Simulation summary

compound & symmetry & system & method & result \\
\hline
ordered CdBr$_{1.5}$Cl$_{1.5}$ & No. 5 & at a pressure of 0.5 GPa & PBEsol & average volume per atom 29.9 Å3/atom \\
ScZr$_3$Sn$_2$ & No. 115 & - & MACE-MPA-0 (machine-learned potential) & elastic constant C$_{44}$ 34.65 GPa; Poisson's ratio (Hill) 0.327; longitudinal wave speed c$_L$ in a polycrystal 4.379 km/s; v$_t$ (polycrystal) 2.223 km/s; Debye temperature (elastic) 260.8 K \\